Calculated properties

## m-phase HfO$_{2}$ (P21/c) containing yttrium at 6.25% and vanadium at 6.25% of all cations, stress-free, one quasi-random Hf28Y2V2O64 cell
r2SCAN+rVV10 results
ECN(Y): 6.6
mean interatomic distance from Y to its bonded neighbors: 2.247 angstrom
ECN(Hf): 6.6
mean interatomic distance from Hf to its bonded neighbors: 2.120 angstrom
ECN(V): 4.4
mean interatomic distance from V to its bonded neighbors: 1.828 angstrom

## AlN (P63mc), recoiling Al atom, wurtzite structure, bonded to 4 N, 192-atom cell at 0 K, kicked along [-0.73 1 -0.27 -0.28], 43° from pointing at a bonded neighbour, on a line that passes 1.0 Å from the N atom 3.5 Å ahead, one trajectory after a recoil of 88.7 eV
r2SCAN molecular dynamics results
distance of the primary knock-on atom (PKA) from its initial position at 405.9 fs: 3.22 angstrom

## the gas-phase silylation Ir(Me-amd)(CO)2 + Si2H6 → Ir(SiH3)(CO)2 + SiH3N(C(CH3)(NCH3))(CH3), Me-amd: N,N'-dimethylacetamidinate
PW6B95-D3(BJ)//ωB97X-D3(BJ) results
remark: not checked against measurements
reaction enthalpy ΔH$_{r}$ (298 K): 59.5 kJ/mol

## monoclinic HfO2 (P21/c), vacancy of O next to a vacancy of O, on the O site with 4 Hf neighbours at a mean 2.20 Å and the O site with 3 Hf neighbours at a mean 2.08 Å, net spin 0 μB at charge +2 and 1 μB at charge +1, in a metastable form at charge +2
r²SCAN results
remark: the pair isn't bound at some charges; such barriers missed their lab check, and real ones can be far lower
Marcus activation energy for electron capture by the defect in charge state +2: 0.31 eV

## reaction 1/2 [ScBr3]2(g) + 4 SiHCl3(g) → ScSi(s) + 3 SiBrCl3(g) + 1/2 H2(g) + 3 HCl(g)
ωB97M(2) with measured sublimation enthalpies and rev-vdW-DF2's formation energy of the solid results
remark: the same calculation in ωB97M-V missed its lab check
enthalpy change of the reaction at 298 K: 3.64 eV

## alpha-Al2O3 (R-3c), Ge on Al's site next to La on Al's site, charge 0, spin 1/2, about C1 symmetry, nucleus: Ge with 6 O at 1.94 to 2.15 Å, part of the defect and with the most spin
HSE results
remark: this charge is never the stable one; the isotropic part lacks core polarization
⁷³Ge isotropic HF parameter a: -1504 MHz
anisotropic ⁷³Ge hyperfine coupling constant b (A∥ = a + 2b): -3.33 MHz

## reconstructed NH$_{2}$-bearing α-cristobalite SiO$_{2}$(101) carrying 4.9 adsorbed HCl per nm², removal of one surface atom as H2O(g), 1.63 nm² cell
r2SCAN+rVV10 results
remark: not checked against measurements; an upper bound; the surface is metastable, as it has a lower form
ΔE$_{removal}$ at the most favorable site found, with any ligands drawn from the surface: 6.11 eV

## initially clean hexagonal La$_{2}$O$_{3}$(0001) slab in which 7.5 O nm⁻² have each been replaced by 2 F, 1.20 nm² cell
HSE06//r2SCAN+rVV10 results
remark: a rebuilt layer, which a real surface needn't reach
vacuum level shift relative to the unmodified surface, referenced to the electrostatic potential deep in the slab: -0.24 eV

## MgAl2O4 spinel (Fd-3m), interstitial Fe
DD-RSH-CAM results
remark: a lower state may be missing; less sure for a partly filled d or f shell; a charge may not be stable; the carriers may be the host's own; the host's gap may be too wide; this method missed its lab check
E(+3/+4) - E$_{VBM}$: 0.23 eV
E$_{CBM}$ - E(+3/+4): 9.00 eV

## pre-reaction complex of the gas-phase protolysis ReF₆ + (CH₃)₂NNH₂ → Re(CH₃N(CH₃)NH)F₅ + HF, doublet spin state
PBE0-D3(BJ)//ωB97X-D3(BJ) results
remark: not checked against measurements; strong spin-orbit coupling is left out
relative enthalpy ΔH at 298 K (isolated reactants taken as zero): -66.7 kJ/mol

## bare ruthenium (0001) substrate, band of the symmetric C-H stretch of CH3 bonded to three Ru (3 modes per cell) at the reacting site after the step AlMe2* → AlMe* + Me* (earlier: AlMe3 monomer dissociates at its bond to Me), 1.0 nm² cell
GGA-PBEsol results
remark: one Me had left the Al atom beforehand, which the equation doesn't show; the product may have lower forms
average bond length for the stretching mode: 1.134 angstrom

## rhombohedral dibismuth triselenide, carbon substitutional on bismuth (C$_{Bi}$), with the pure elements as reservoirs
HSE results
remark: not checked against measurements
formation energy (E$_{F}$ = E$_{g}$/2): 3.98 eV
favored charge state for the Fermi level at the gap center: 1 e
formation energy in the +1 charge state with the Fermi level at the valence band maximum: 3.56 eV

## Nb4N3 (I4/mmm), Pd migration by the vacancy mechanism, on Nb's site, paired with a vacancy of Nb
r²SCAN results
remark: not checked against measurements
impurity–vacancy binding energy (positive if attractive): 0.50 eV

## CH$_{3}$CH$_{2}$I* → C$_{2}$H$_{5}$* + I* on acac-precovered Mo(110) (2.3 acac/nm²), 1.75 nm² cell, acac: acetylacetonate
optB88-vdW//rev-vdW-DF2 results
remark: the same calculation in rev-vdW-DF2 missed its lab check on clean surfaces' barriers; the layer has a lower arrangement that the search missed
transition-state energy relative to the adsorbed reactant: 0.71 eV

## clean wurtzite ZnO(10-10), Cl atom (in Cl2Si; bonded to Si; one of 2 alike) of the adsorbed product of the step SiCl3* → SiCl2* + Cl* (earlier: Si2Cl6 dissociates at its bond to SiCl3; SiCl3 = trichlorosilyl), coverage 0.75 per nm²
HSE06 ΔSCF on r2SCAN+rVV10 geometries results
remark: not checked against measurements; the product may have lower forms
Cl 2p3/2 BE shift (reference: Cl attached to Si in Si$_{2}$Cl$_{6}$ vapor): -0.89 eV

## amorphous In-Ga-Zn-O (In:Ga:Zn = 1:1:2), O atom (bonded to 1 Ga and 3 Zn; 3.10 Å from the defect) at an O vacancy (charge +2; the missing O was bonded to 2 Ga and 1 Zn; nearest metals Zn at 2.6 Å, Ga at 2.9 Å, Ga at 3.0 Å, Zn at 3.1 Å and Zn at 3.2 Å)
r²SCAN results
remark: not checked against measurements; a learned potential made the glass; includes a lasting rearrangement of the glass; without the cell's charged background, about 0.2 eV higher per unit of positive charge; with the core hole its sign may differ
initial-state O 1s core-level binding energy shift relative to the O average in the defect-free film: 0.29 eV
change in the atom's initial-state O 1s binding energy on introducing the defect: 0.14 eV

## an S vacancy with added H near the interface of amorphous Al2O3 on monolayer MoS2, 1.5 Å into the monolayer MoS2 from interface 1
HSE06+D3(BJ) results
remark: one site in one model
net spin magnetic moment in charge state 0: 1 μB
shortest interatomic distance from the H atom to a bonded neighbour, Mo, charge state 0: 1.919 angstrom
IAO partial charge on H (charge state 0): -0.21 e
max. Hirshfeld spin per atom (Mo, q = 0): 0.74 μB

## H-covered Ge(110), reaction Si2Cl6(g) + H* → SiCl3* + SiHCl3(g) (exchange with a surface group; the two bonds swap partners) at a surface Ge atom, 1.36 nm² cell
r2SCAN+rVV10 results
Si-Ge bond length of the newly formed bond in the product: 2.39 angstrom

## HCl* → Cl* + H* elementary step on the (10-12) facet of NbSi$_{2}$ (Si termination, 13.7 O/nm² precoverage), 1.53 nm² cell
harmonic transition-state theory on rev-vdW-DF2 results
remark: this method missed its lab check on clean surfaces' barriers; the surface itself rearranges; the layer rearranges into a lower form than its reference; an adsorbed state may be short-lived; only a state on top of the layer, and a chemisorbed one may have been missed; the layer has a lower arrangement that the search missed; counts from the reactant's rearranged layer; the top may be too high, as its layer is in a higher form than the reactant's; may include a further rebuilding of the surface; a lower path, on which other bonds change too, may exist; no saddle, as the path falls straight to the products
log10 k$_{fwd}$ (s⁻¹) at 200 °C: 11.0
log10 k$_{fwd}$ (s⁻¹) at 300 °C: 11.0
log10 k$_{fwd}$ (s⁻¹) at 400 °C: 11.0

## clean anatase TiO$_{2}$(101), surface Ti atom (bonded to 5 O, and to N of the adsorbate; 0.4 Å below the adsorbate-free surface's top heavy atom) beside the adsorbed product of the step SiH3* → SiH2* + H* (earlier: SiH3(NiPr2) dissociates at its bond to NiPr2), coverage 0.86 per nm²
PBEsol ΔSCF on r2SCAN+rVV10 geometries results
remark: its lab check passed, but had no case like this; the product may have lower forms; less sure for a transition metal in a compound
XPS chemical shift of Ti 2p3/2 from the substrate component: -0.58 eV

## amorphous indium zinc oxide with an atomic In:Zn ratio of 1:2, Zn atom (bonded to 4 O; 3.11 Å from the defect) at interstitial H (charge +1; as a hydroxyl; nearest metals Zn at 2.2 Å, In at 2.5 Å, In at 2.7 Å, Zn at 2.8 Å and Zn at 2.9 Å)
HSE06 on r2SCAN geometries results
remark: such values missed their lab check; a learned potential made the glass
nuclear quadrupole coupling constant C_Q of ⁶⁷Zn: -7.5 MHz

## 4H-carborundum (P6$_{3}$mc, No. 186), nitrogen-silicon pair (N$_{C}$–Si$_{C}$), 4H polytype, charge 0, spin 1/2, on the hexagonal site of C and the quasi-cubic site of C, about Cs symmetry, nucleus: Si with 4 Si at 2.15 to 2.19 Å, part of the defect, 2.17 Å from the atom with the most spin
HSE results
remark: this charge is never the stable one; rough, as it's sensitive to the k-mesh; the isotropic part lacks core polarization
smallest-magnitude principal value of the ²⁹Si hyperfine tensor: -25.0 MHz
²⁹Si hyperfine parameter A$_{2}$ (principal values ordered by magnitude): -26.9 MHz
largest-magnitude principal component of A(²⁹Si): -30.1 MHz

## oxygen vacancy near the a-La$_{2}$O$_{3}$/a-SiO$_{2}$ interface, 6.1 Å into the amorphous La2O3 from interface 1, at a site bonded to 4 La
HSE results
remark: one site in one model
net spin magnetic moment in charge state +1: 1 μB
minimum lanthanum–lanthanum separation across the vacancy in the +1 charge state: 4.17 angstrom
max. Hirshfeld spin per atom (La, q = +1): 0.26 μB

## amorphous gallium zinc oxide with an atomic Ga:Zn ratio of 1:1, O atom (bonded to 2 Ga and 1 Zn; 2.84 Å from the defect) at an O vacancy (charge 0; the missing O was bonded to 2 Ga and 1 Zn; nearest metals Ga at 1.5 Å, Ga at 1.7 Å, Zn at 2.5 Å, Ga at 3.5 Å and Ga at 3.8 Å)
r²SCAN results
remark: not checked against measurements; a learned potential made the glass; with the core hole its sign may differ
initial-state O 1s core-level binding energy shift relative to the O average in the defect-free film: 0.17 eV
change in the atom's initial-state O 1s binding energy on introducing the defect: -0.02 eV

## B1 lead monosulfide, sodium interstitial (Na$_{i}$)
HSE results
remark: a lower state may be missing; this method missed its lab check
q$_{max}$ (stable charge states): 1 e
lowest stable net charge: 0.00 e

## glassy CaMgSi$_{2}$O$_{6}$, reaction Si-O + NH3 → Si-NH2 + H-O of one molecule with one Si-O bond, at one 1.62 Å bond picked for a low transition state, with the attacked Si bonded to 4 O, and the leaving O to 1 Si, 2 Mg and 1 Ca at angles of 77°, 96° and 147° to the bond, at the transition state
r2SCAN+rVV10 results
remark: a learned potential made the glass; other bonds change too; the highest of 3 saddles; the attacked bond doesn't fully break
net charge on the attacked Si by Bader partitioning: 3.19 e
atoms-in-molecules (AIM) net charge of the leaving oxygen: -1.55 e
atoms-in-molecules (AIM) net charge of the molecule's nitrogen: -1.43 e
net atomic charge of the transferred H from Bader analysis: 0.67 e

## reaction H$_{2}$O* → OH* + H* on Rh(211) precovered with 1.7 hfac per nm², 1.78 nm² cell, hfac: hexafluoroacetylacetonate
rev-vdW-DF2 results
remark: not checked against measurements; the layer rearranges into a lower form than its reference; the layer has a lower arrangement that the search missed; the search may have missed a lower arrangement of the layer
ΔE$_{rxn}$ (species adsorbed separately): -0.08 eV

## bare Al(111) slab, surface Al atom (bonded to 9 Al, and to Al of the adsorbate; 0.1 Å above the adsorbate-free surface's top heavy atom) beside the adsorbed product of the step AlMe3 → AlMe2* + Me*, coverage 0.91 per nm²
r2SCAN+rVV10 results
remark: the product may have lower forms
smallest bonded Al–Al distance: 2.80 angstrom
max. Al-Al bond distance: 2.88 angstrom
Al–Al(adsorbate) bond length: 2.77 angstrom

## amorphous In-Ga-Zn-O (In:Ga:Zn = 2:1:3), O atom (bonded to 1 Ga and 2 Zn at 1.84 to 1.96 Å), defect-free, quenched sample 7
LAK on r2SCAN geometries results
remark: such values missed their lab check; a learned potential made the glass
nuclear quadrupole coupling constant C_Q of ¹⁷O: 4.20 MHz

## glassy Si$_{4}$O$_{5}$N$_{2}$, reaction Si-N + HBr → Si-Br + H-N of one molecule with one Si-N bond, at one 1.73 Å bond picked as typical, with the attacked Si bonded to 2 O and 2 N, and the leaving N to 3 Si at angles of 107° and 129° to the bond
rev-vdW-DF2 on r2SCAN+rVV10 geometries results
remark: the same calculation in r2SCAN+rVV10 missed its lab check on reaction energies; a learned potential made the glass; the attacked bond doesn't fully break
ΔE$_{r}$ with respect to the isolated gas molecule and the empty glass host (exothermic if < 0): 1.49 eV

## amorphous In-Ga oxide (In:Ga = 1:1), Ga atom (with a share of the trapped electrons; neighbours O at 1.89, 1.90 and 1.94 Å; nearest metal In at 2.66 Å; 1.97 Å from the defect) at an O vacancy holding one H (charge -1; as H on metal; the missing O was bonded to 1 In and 2 Ga; nearest metals Ga at 2.0 Å, Ga at 2.2 Å, In at 2.3 Å, In at 2.8 Å and In at 3.5 Å)
LAK ΔSCF on r2SCAN geometries results
remark: not checked against measurements; a learned potential made the glass; metals trap two of the electrons, and in HSE06 such forms are almost never as stable as charge +1; includes a lasting rearrangement of the glass; without the cell's charged background, about 0.2 eV higher per unit of positive charge
gallium 2p core-level binding energy minus its mean value in the film without defects: -0.63 eV

## tetragonal (P42/nmc) Hf$_{0.5}$Zr$_{0.5}$O$_{2}$ co-doped with 12.5 at.% Sc and 6.25 at.% W (cation basis), stress-free, one quasi-random Hf13Zr13Sc4W2O64 cell
DFT-LDA results
remark: the same calculation in r2SCAN+rVV10 missed its lab check; the tetragonal cell is distorted, and is tetragonal only on average
total energy difference with respect to the polar Pca2_1 polymorph: 10.8 meV per formula unit